First-principles data

| compound | space group | case | functional | remark | result |
|---|---|---|---|---|---|
| InGaZnO4 in the amorphous state | - | H atom (of a hydroxyl; nearest O at 0.965 and 2.56 Å; its O has In at 2.21 Å (which has 6 O), In at 2.22 Å (6 O), Ga at 2.23 Å (5 O)) at interstitial H (charge +1; as a hydroxyl; nearest metals Ga at 2.6 Å, In at 2.7 Å, In at 2.7 Å, Ga at 3.0 Å and Zn at 3.4 Å) | DFT (r2SCAN) | such values missed their lab check, which had only other elements; a learned potential made the glass; includes a lasting rearrangement of the glass | C_Q (e²qQ/h) of ²H 0.306 MHz; quadrupolar asymmetry parameter η_Q 0.03 |
| H-terminated Ge(111) (one H per top Ge atom) with 1.6 H per nm² additionally adsorbed | - | removal of one surface atom as GeH(g), 1.25 nm² supercell | RPBE//r2SCAN+rVV10 | not checked against measurements; a rebuilt layer, which a real surface needn't reach; an upper bound | minimum removal energy over the sites sampled, any ligands coming from the surface 4.35 eV |
| a-GaZnO (Ga:Zn = 2:1) | - | Ga atom (neighbours O at 1.77, 1.80 and 1.83 Å; nearest metal Ga at 3.09 Å; 1.73 Å from the defect) at an O vacancy (charge +1; the missing O was bonded to 2 Ga and 1 Zn; nearest metals Ga at 1.7 Å, Ga at 1.7 Å, Zn at 2.1 Å, Zn at 3.6 Å and Zn at 3.8 Å) | LAK on r2SCAN geometries | a learned potential made the glass; this form is never the stable one in HSE06 | s-orbital spin population in the atom's PAW sphere 0.016 electrons; p spin population ρ_p inside the atom's PAW sphere 0.040 electrons; n_d↑ − n_d↓ in the atom's PAW sphere 0.013 electrons |
| zinc-blende SiGe | F-43m | Ni on Si's site, an ordered alloy, charge +1, spin 1/2, about C3v symmetry, nucleus: Ge with 4 Si at 2.40 Å, 6.04 Å from the atom with the most spin, mean of 3 alike | PBEsol on HSE06 geometries | sensitive to the k-mesh | Voronoi atomic spin population ρ 0.023 electrons |
| hafnium(IV) oxide (HfO2) | - | Hf PKA, monoclinic baddeleyite, a < b < c, β = 99°, bonded to 7 O, 192-atom supercell at 0 K, recoil along [-0.66 0.46 -1], 10° from pointing at a bonded neighbour, impact parameter 0.4 Å to the O atom 2.2 Å ahead, single trajectory at 61.6 eV recoil energy | HSE06 on r2SCAN geometries | not checked against measurements | stored energy E_stored of the displacement damage after structural relaxation 13.10 eV |
| a-InGaO (In:Ga = 2:1) | - | Ga atom (bonded to 4 O; 2.90 Å from the defect) at interstitial H (charge -1; as a hydroxyl; nearest metals In at 2.6 Å, In at 2.6 Å, Ga at 2.8 Å, Ga at 2.9 Å and In at 2.9 Å) | HSE06 on r2SCAN geometries | such values missed their lab check; a learned potential made the glass; it may ionize in a larger cell; metals trap two of the electrons, and in HSE06 such forms are almost never as stable as charge +1; includes a lasting rearrangement of the glass | quadrupole interaction constant C_Q of the ⁷¹Ga nucleus 27.0 MHz |
| H-covered Si(110) | - | reaction GeH3SiH3(g) + H* → GeH3* + SiH4(g) (exchange with a surface group; the molecule's Ge atom gives one of its own H atoms to the leaving group, and takes the surface's) at a surface Si atom, 1.25 nm² cell | rev-vdW-DF2//r2SCAN+rVV10 | not checked against measurements; the saddle covers only part of the step | E(TS) − E(adsorbed reactants) 1.36 eV; barrier height measured from the separated reactants 1.10 eV; ΔE‡_rev (adsorbed products → TS) 1.51 eV; overall energy barrier including desorption (largest rise from any state to a subsequent one) 1.36 eV |
| anatase TiO2(001) hydroxylated to 4.7 terminal OH groups/nm² | - | N atom (in C2H8NOTi; bonded to H, 2 C and Ti; donating an H bond to O) of the adsorbed product of the step (O)2Ti(NMe2)2* + H2O → (O)2Ti(NMe2)(OH)* + HNMe2 (earlier: Ti(NMe2)4 binds at O-H and loses NMe2 as HNMe2, then the grafted group loses NMe2 as HNMe2 to another O-H), coverage 0.78 × 10¹⁴ cm⁻² | r2SCAN+rVV10 | the real surface's full reconstruction is left out; one NMe2 had taken a further hydrogen beforehand, which the equation doesn't show; the product may have lower forms | bond length d(N-H) 1.05 Å; bond length d(N-C) 1.48 Å; bond length d(N-Ti) 2.09 Å; H···O hydrogen-bond length (as donor) 1.73 Å; perpendicular height above the outermost heavy atom of the adsorbate-free substrate 1.8 Å |
| beta-gallium sesquioxide | No. 12 | (Zr_{Ga}–Be_{Ga}) defect complex, charge +1, spin 1/2, on the Ga site with 4 O at a mean 1.84 Å and the Ga site with 6 O at a mean 2.00 Å, about C1 symmetry, nucleus: Zr with 6 O at 2.02 to 2.16 Å, part of the defect, 4.69 Å from the atom with the most spin | hybrid DFT (HSE06) | the isotropic part lacks core polarization | ⁹¹Zr anisotropic hyperfine coupling constant b (A∥ = a + 2b) -0.07 MHz |
| Ir | Fm-3m | cleavage through a sheet of Au on Ir sites in the (111) plane, 3.91 Au per nm² or 1 per 4 primitive cells of the plane, neutral cell, cut between atomic planes 2.22 Å apart | DFT (r2SCAN) | not checked against measurements | change in work of separation per Au solute atom vs. the undoped crystal, without surface relaxation -1.16 eV; maximum traction under rigid separation 35.7 GPa; relative shift of the maximum traction from the pure-crystal value -15.9 % |
| wurtzite GaN | P63mc | As on N's site next to As on N's site, net spin 0 μB at charge +2 and 1 μB at charge +1 | DD-r2SCAN + one-dimensional multiphonon theory with HSE06 coupling | other routes probably dominate; such values missed their lab check badly, and real capture can be far faster | σ_n (direct multiphonon, 300 K, q = +2) 5.7e-23 cm² |
| incoming O atom adsorbed on Rh(211) with 5.6 Cl per nm² already on the surface | - | supercell area of 1.07 nm² | RPBE//rev-vdW-DF2 | the same calculation in rev-vdW-DF2 missed its lab check on clean surfaces | formation energy relative to H2O(g) and H2(g) 1.59 eV; shift in adsorption energy vs. the clean surface (positive if weaker) 1.21 eV |
| water-induced splitting of the B(OH)2-OSi(OH)3 cluster (borosilicate glass model) at its B-O linkage in aqueous medium | - | in neat water with 4 additional explicit waters, associative route | r2SCAN-D4/SMD//B3LYP-D4 | this method missed its lab check | ΔG‡ at 25 °C (maximum rise in G from the reactants or any prior minimum) 41.7 kJ/mol; log10 of the Eyring rate constant per bond (s⁻¹) in pure water at 25 °C 5.5 |
| O interstitial defect in the vicinity of the orthorhombic Hf0.5Zr0.5O2(100)/a-Al2O3 interface | - | z = 4.4 Å into a-Al2O3 (z = 0 at interface 1), nearest bonded atoms 3 Al at q = 0 and 3 Al at q = -2 | TASK | one site in one model; a metastable level in HSE06; not converged with the cell's size; a charge may be bound only by the small cell; its depth differs with its charge; the same calculation in HSE06 missed its lab check | Fermi energy, from the orthorhombic Hf0.5Zr0.5O2 VBM, at which charge states -1 and -2 are equally stable 1.55 eV |
| CoSi2(111) without adsorbates, its outer trilayer consisting of one Co plane between two Si planes | - | intact adsorbed HfCp(NMe2)3, coverage 0.91 × 10¹⁴ cm⁻² | r2SCAN on r2SCAN+rVV10 geometries | partly dissociated, with a bond stretched by over 18% | work function Φ of the adsorbate/substrate system 4.17 eV |
| gaseous CClI2 | - | name: chlorodiiodomethyl radical | binary-encounter-Bethe (BEB) theory on G0W0 levels//ωB97X-D3(BJ) | not checked against measurements | Maxwellian electron-impact ionization rate coefficient at T_e = 2 eV 8.2e-16 m³/s; Maxwellian electron-impact ionization rate coefficient at T_e = 3 eV 5.7e-15 m³/s; Maxwellian electron-impact ionization rate coefficient at T_e = 5 eV 3.2e-14 m³/s; Maxwellian electron-impact ionization rate coefficient at T_e = 10 eV 1.4e-13 m³/s |
| gaseous RuO3F | - | name: fluorotrioxoruthenium | binary-encounter-Bethe (BEB) theory on Hartree-Fock orbitals with an ωB97M-V threshold | not checked against measurements; its ionization threshold is unsure | Maxwellian electron-impact ionization rate coefficient at T_e = 2 eV 5.1e-17 m³/s; Maxwellian electron-impact ionization rate coefficient at T_e = 3 eV 5.6e-16 m³/s; Maxwellian electron-impact ionization rate coefficient at T_e = 5 eV 5.1e-15 m³/s |
| alpha-cristobalite SiO2 (101) surface carrying 4.9 × 10¹⁴ single silanols/cm² | - | band of the Si-O stretch of OH bonded to Hf and Si (one mode per cell) at the reacting site after the step O-HfI3* + H2S → O-HfI2(SH)* + HI (earlier: HfI4 binds at O-H and loses I as HI), 1.6 nm² surface cell | r2SCAN+rVV10 | the product may have lower forms | mean bond distance of the stretching bonds 1.680 Å; Cartesian interatomic force constant along the bond 18.0 eV/Å² |
| (Sr, Zr) co-substituted perovskite BaTiO3 (4 Sr on Ba sites and 4 Zr on Ti sites per 8 formula units) | - | single quasirandom atomic arrangement, relaxed to σ_ij = 0 | DFT (LDA) | not checked against measurements | E − 0.5 E(perovskite BaTiO3) − 0.5 E(perovskite SrZrO3) 70.3 meV per formula unit |
| dissociation of adsorbed Rh(CH2CHCH2)(CO)2 into adsorbed Rh(CH2CHCH)(CO)2 and adsorbed H on Si-terminated MnP-type RhSi(011) (axes b < a < c) precovered with 12.6 Si atoms/nm² | - | supercell area of 1.58 nm² | harmonic transition-state theory on rev-vdW-DF2 | this method missed its lab check on clean surfaces' barriers; an adsorbed state may be short-lived; the surface itself rearranges; the search may have missed a lower arrangement of the layer; may be too fast, as any rise to the separated fragments isn't counted | log10(k_1/s⁻¹), forward step, T = 200 °C 1.3; log10(k_1/s⁻¹), forward step, T = 300 °C 3.3; log10(k_1/s⁻¹), forward step, T = 400 °C 4.8 |
| RuH2(PF3)4 adsorbed on Ru(0001) precovered with 7.5 O per nm² | - | 1.59 nm² cell | RPBE//rev-vdW-DF2 | the same calculation in rev-vdW-DF2 missed its lab check on clean surfaces; an adsorbed state may be short-lived; it may split as it lands | energy of adsorption (negative = exothermic) 1.65 eV |
| interstitial H near the interface of orthorhombic HfO2(100) on amorphous Al2O3 | - | 3.6 Å into the amorphous Al2O3 from interface 1, bonded to 1 O at charge +1, bonded to 2 Al at charge -1 | hybrid DFT (HSE06) | one site in one model; a metastable level; includes a wider rearrangement of the stack; this method missed its lab check; includes rebonding | vertical trap level above E_V of orthorhombic HfO2 for charge 0 to +1 0.55 eV; E_relax after vertical transition (0 → +1) 5.10 eV; offset ΔQ of the potential energy minima in the configuration coordinate diagram, +1/0 12.1 amu^½ Å |
| zinc-blende GaP | F-43m | Hf on Ga's site, net spin 0 μB at charge +1 and 1 μB at charge 0 | DD-r2SCAN | such values missed their lab check | energy released on relaxing charge state +1 from the equilibrium geometry of charge state 0 to its own 0.09 eV; Huang–Rhys factor S for relaxation in charge state +1 from the geometry of charge state 0 3.9; ħΩ (charge +1, +1/0 configuration coordinate) 21 meV; energy released on relaxing charge state 0 from the equilibrium geometry of charge state +1 to its own 0.09 eV; Huang–Rhys factor S for relaxation in charge state 0 from the geometry of charge state +1 3.7; ħΩ (charge 0, +1/0 configuration coordinate) 21 meV |
| β-Si3N4 | P63/m | Hg on Si's site, charge +1, spin 3/2, about C1 symmetry, nucleus: N with 2 Si at 1.71 Å and 1 Hg at 2.15 Å, 3.19 Å from the atom with the most spin | DD-PBE0 on HSE06 geometries | the ground state is unsure | isotropic hyperfine parameter A_iso of ¹⁴N 6.79 MHz; ¹⁴N dipolar HFCC A_dip (A∥ = A_iso + 2A_dip) 10.2 MHz; ¹⁴N quadrupole coupling constant e²qQ/h 4.24 MHz; Voronoi atomic spin population ρ 0.618 electrons |